formula; system; functional; remark; E_seg^FS (interstitial site in bulk Cu → most stable site on either fracture surface, negative = bound) [eV]
B solute at the fcc Cu Σ5 (001) twist grain boundary; 0.64 nm² per solute atom; DFT (r2SCAN); not checked against measurements; -0.93